Crystal	Space group	Case	Functional	Remark	Result
Ru(0001)-(2×2) with 0.25 ML of O in hcp sites	-	N atom (bonded to 2 C and Si) of intact adsorbed SiH2(NEt2)2, at a coverage of 0.57/nm²	PBEsol ΔSCF on r2SCAN+rVV10 geometries	not checked against measurements; partly dissociated, with a bond stretched by over 18%; at best metastable, as a reacted form is lower; a bond of the surface opens	core-level N 1s binding-energy shift (relative to N bonded to 2 C and Si in gaseous SiH2(NEt2)2, after adding the adsorbate-free surface's work function) -0.16 eV
adsorbate-free Pd(111)	-	N atom (in H3N2; bonded to 2 H and N, and to Pd of the surface) of the adsorbed product of the step N2H4 → NHNH2* + H* (N2H4 dissociates at a bond to H), at a coverage of 0.95/nm²	RPBE ΔSCF on r2SCAN+rVV10 geometries	not checked against measurements; the product may have lower forms	work-function-corrected N 1s BE shift (adsorbate-free surface Φ added) relative to N bonded to 2 H and N in gas-phase N$_2$H$_4$ -0.60 eV
GaN with SiO$_2$ films on its polar faces	-	N atom (bonded to 1 Si at 1.88 Å and 3 Ga at 1.91 to 1.97 Å; bonded to the added Si; 1.5 Å into the GaN from the interface at the Ga face (0001) of GaN) at a Ga dangling bond (backed by three N) with Si in place of the Ga (charge 0; 0.6 Å into the GaN from the interface at the Ga face (0001) of GaN) in a stack	r2SCAN ΔSCF on HSE06 geometries	atoms' shifts narrowly missed their lab check; one small model of the interface	shift in the nitrogen 1s core-electron binding energy from its mean inside the pristine GaN -0.27 eV
hydroxylated monoclinic HfO$_2$ ($\bar{1}$11) facet with 2.3 terminal OH and 2.3 μ-OH groups per nm²	-	N atom (in C7H11HfN; bonded to 2 C and Hf, and to Hf of the surface) of the adsorbed product of the step O-H* + O-Hf(C5H5)(NMe2)2* → (O)2Hf(C5H5)(NMe2)* + HNMe2 (earlier: HfCp(NMe2)3 binds at O-H and loses NMe2 as HNMe2), at a coverage of 0.76/nm²	HSE06 ΔSCF on r2SCAN+rVV10 geometries	not checked against measurements; the product may have lower forms	core-level shift of N 1s, referenced to N bonded to 2 C and Hf in isolated HfCp(NMe2)3, mean of 3 such atoms 0.29 eV
SiO2 on the polar faces of Al0.25Ga0.75N	-	N atom (bonded to 1 Si at 1.89 Å, 1 Al at 1.96 Å and 2 Ga at 1.97 Å; bonded to the added Si; 1.3 Å into the Al0.25Ga0.75N from the interface at the metal face (0001) of Al0.25Ga0.75N) at a Ga dangling bond (backed by three N) with Si in place of the Ga (charge 0; 0.5 Å into the Al0.25Ga0.75N from the interface at the metal face (0001) of Al0.25Ga0.75N) in a stack	r2SCAN ΔSCF on HSE06 geometries	atoms' shifts narrowly missed their lab check; one small model of the interface	shift in the nitrogen 1s core-electron binding energy from its mean inside the pristine Al$_{0.25}$Ga$_{0.75}$N -0.02 eV
O(2×1)/Mo(110) with threefold-hollow adsorption at θ_O = 0.5	-	N atom (in C9H24HfN3; bonded to 2 C and Hf, and to Mo of the surface) of reacted Hf(NEtMe)4 (split into C9H24HfN3 (on Mo and O) and C3H8N (on Mo)), at a coverage of 0.55/nm²	r2SCAN ΔSCF on r2SCAN+rVV10 geometries	not checked against measurements; other products may be lower	core-level N 1s binding-energy shift (relative to N bonded to 2 C and Hf in gaseous Hf(NEtMe)4, after adding the adsorbate-free surface's work function) 0.42 eV; initial-state part of the N 1s shift (relative to N bonded to 2 C and Hf in gaseous Hf(NEtMe)4, after adding the adsorbate-free surface's work function) 2.54 eV; final-state (screening) part of the N 1s shift (relative to N bonded to 2 C and Hf in gaseous Hf(NEtMe)4, after adding the adsorbate-free surface's work function) -2.12 eV
α-cristobalite SiO2(101) with 4.9 single silanols per nm²	-	N atom (in C7H12NZr; bonded to 2 C and Zr) of the adsorbed product of the step O-Zr(C5H5)(NMe2)2* → O-ZrH(C5H5)(NMe2)* + MeN=CH2 (earlier: ZrCp(NMe2)3 binds at O-H and loses NMe2 as HNMe2), coverage 0.61 per nm²	PBEsol ΔSCF on r2SCAN+rVV10 geometries	not checked against measurements; the product may have lower forms	ΔE$_B$(N 1s) referenced to the mean of 3 N atoms bonded to 2 C and Zr in gas-phase CpZr(NMe2)3 0.82 eV
germanium (100) surface (2×1) whose dimers each carry one hydrogen atom and one OH group, with all the groups on the same side of the row	-	N atom (in C8H24N4Ta; bonded to 2 C and Ta; one of 4 alike) of the adsorbed product of the step O-H* + Ta(NMe2)5 → O-Ta(NMe2)4* + HNMe2, at a coverage of 0.78/nm²	HSE06 ΔSCF on r2SCAN+rVV10 geometries	not checked against measurements; the product may have lower forms	N 1s binding energy shift with respect to N bonded to 2 C and Ta in gaseous pentakis(dimethylamido)tantalum, average of 5 such atoms -0.38 eV
adsorbate-free Rh(111)	-	N atom (bonded to 2 H and C, and to Rh of the surface) of intact adsorbed tBuNH2, at a coverage of 1.01/nm²	PBEsol ΔSCF on r2SCAN+rVV10 geometries	not checked against measurements	core-level N 1s binding-energy shift (relative to N bonded to 2 H and C in gaseous tBuNH2, after adding the adsorbate-free surface's work function) 0.23 eV
bare β-Si$_3$N$_4$ (0001) surface	-	N atom (in C5H16NSi2; bonded to H and 2 Si, and to Si of the surface; donating an H bond to N) of reacted SiMe3(NHSiMe3) (split into C5H16NSi2 (on N and Si) and CH3 (on Si)), at a coverage of 0.67/nm²	r2SCAN ΔSCF on r2SCAN+rVV10 geometries	not checked against measurements; the surface is metastable, as it has a lower form; other products may be lower	N 1s core-level shift relative to N bonded to H and 2 Si in gas-phase SiMe3(NHSiMe3) 1.41 eV; initial-state part of the N 1s shift (relative to N bonded to H and 2 Si in gaseous SiMe3(NHSiMe3)) 2.92 eV; final-state (screening) part of the N 1s shift (relative to N bonded to H and 2 Si in gaseous SiMe3(NHSiMe3)) -1.51 eV
wurtzite gallium mononitride	P6$_3$mc	lithium-lithium pair (Li$_{Ga}$–Li$_{i}$), charge -1, atom: N with 3 Ga at 1.90 to 1.92 Å and 2 Li at 1.90 to 2.23 Å, 1.9 Å from the defect	HSE06 ΔSCF on r2SCAN geometries	such values missed their lab check	N 1s binding energy shift with respect to the pristine bulk -1.09 eV
clean NiSi(010) (Pnma setting, b the shortest axis)	-	N atom (bonded to 2 C and Hf) of intact adsorbed Hf(NEtMe)4, at a coverage of 0.44/nm²	r2SCAN ΔSCF on r2SCAN+rVV10 geometries	not checked against measurements; the thin slab distorts; the surface is metastable, as it has a lower form; a charge-transfer final state, so the main line may lie higher	core-level N 1s binding-energy shift (relative to N bonded to 2 C and Hf in gaseous Hf(NEtMe)4, after adding the adsorbate-free surface's work function) 0.58 eV; final-state (screening) part of the N 1s shift (relative to N bonded to 2 C and Hf in gaseous Hf(NEtMe)4, after adding the adsorbate-free surface's work function) -1.67 eV
wurtzite aluminium nitride	P6$_3$mc	calcium-germanium pair (Ca$_{Al}$–Ge$_{Al}$), charge 0, atom: N with 1 Ge at 1.81 Å, 2 Al at 1.85 to 1.87 Å and 1 Ca at 2.22 Å, 1.8 Å from the defect	r2SCAN ΔSCF	such values missed their lab check	N 1s binding energy shift with respect to the pristine bulk -0.11 eV; initial-state component of the nitrogen 1s XPS chemical shift, referenced to the defect-free host 0.03 eV; ΔE$_B$(N 1s) due to final-state effects (vs. the pristine host) -0.14 eV
SiO$_2$ over Si$_3$N$_4$	-	N atom (bonded to 2 Si at 1.66 to 1.70 Å and 1 As at 2.04 Å; bonded to the added As; 1.8 Å into the amorphous Si3N4 from the interface) at a Si dangling bond (backed by two N and one O) with As in place of the Si (charge 0; 0.4 Å into the amorphous Si3N4 from the interface) in a stack	r2SCAN ΔSCF on HSE06 geometries	atoms' shifts narrowly missed their lab check; one small model of the interface	E$_B$(N 1s, with defect) − E$_B$(N 1s, same atom without defect) -0.32 eV
TiN(111)/orthorhombic Hf$_{0.5}$Zr$_{0.5}$O$_2$/TiN(111) stack	-	N atom (bonded to 6 Ti at 2.06 to 2.13 Å; 3.0 Å from the defect's centre; 1.2 Å into the electrode from the electrode's outer plane that the polarization points towards) at O on N's site (1.2 Å into the electrode from the electrode's outer plane that the polarization points towards) in a stack	PBEsol ΔSCF on r2SCAN geometries	atoms' shifts narrowly missed their lab check; one small model of the interface; the stack's own moments are left out	E$_B$(N 1s, with defect) − E$_B$(N 1s, same atom without defect) 0.13 eV; N 1s chemical shift due to initial-state effects, relative to the same atom in the defect-free system 0.10 eV; final-state term of ΔE$_B$(N 1s) relative to the same atom in the defect-free model 0.03 eV
coherently strained Al$_{0.25}$Ga$_{0.75}$N on GaN(0001)	-	N atom (bonded to 4 Ga at 1.91 to 1.97 Å; 2.4 Å from the defect's centre; 4.3 Å into the GaN from the interface at the Ga face (0001) of GaN) at interstitial H (charge -1; 2.9 Å into the GaN from the interface at the Ga face (0001) of GaN) in a stack	PBEsol ΔSCF on HSE06 geometries	atoms' shifts narrowly missed their lab check; one small model of the interface; the alloy is an ordered stand-in	shift in the nitrogen 1s core-electron binding energy from its mean inside the pristine GaN -0.72 eV; nitrogen 1s chemical shift excluding final-state screening, referred to the average photoemission line inside the GaN without the defect -0.69 eV; screening contribution to the N 1s core-level shift, referenced to the average inside the GaN without the defect -0.03 eV
Al$_2$SiO$_5$/GaN(0001) stack	-	N atom (bonded to 1 Si at 1.71 Å and 3 Ga at 2.00 to 2.13 Å; bonded to the added Si; 1.5 Å into the GaN from the interface at the Ga face (0001) of GaN) at a Ga dangling bond (backed by three N) with Si in place of the Ga (charge +2; 1.4 Å into the GaN from the interface at the Ga face (0001) of GaN) in a stack	HSE06 ΔSCF	atoms' shifts narrowly missed their lab check; one small model of the interface	shift in the nitrogen 1s core-electron binding energy from its mean inside the pristine GaN 1.95 eV